DFT results

ScZrZn2 in P4/mmm was studied in r2SCAN+SOC, where its enthalpy of formation equals -0.4 eV/atom.
Li2ZnSiSe4 in I-4, no. 82 was studied in MS2 (remark: doubtful: it includes the strain energy of another functional's geometry), where its enthalpy of formation equals -0.9 eV/atom.
InAl4P3N2 in R3m, no. 160 was studied in DFT-PBEsol, where its enthalpy of formation equals -0.4 eV/atom.
Within DFT-r2SCAN, SrRhGe2Si in I4mm is found to have an enthalpy of formation of -0.6 eV/atom.
Ti3Cu3SiGe2 in P-62m was studied in optPBE-vdW, where its enthalpy of formation equals -0.4 eV/atom.
SnTiSSe3 in P3m1, no. 156 was studied in rVV10, where its enthalpy of formation equals -0.7 eV/atom.
BaSbO3 in C2/m, no. 12 was studied in DFT-HSE06, where its enthalpy of formation equals -2.0 eV/atom.
Hf2TiSe4S2 in C2/m, no. 12 was studied in MACE-MPA-0+D3(BJ) (machine-learned potential), where its enthalpy of formation equals -1.4 eV/atom.
Within DFT-r2SCAN, LaScSe2 in P4/mmm, no. 123 is found to have an enthalpy of formation of -1.9 eV/atom.
CoGe2I6 in C2/m, no. 12 was studied in rVV10, where its enthalpy of formation equals -0.6 eV/atom.
D022 niobium trialuminide was studied in DFT (LDA), where its enthalpy of formation equals -0.4 eV/atom.
Within DFT-r2SCAN, Mg3Pt2PdGa3 in P-62m is found to have an enthalpy of formation of -0.7 eV/atom.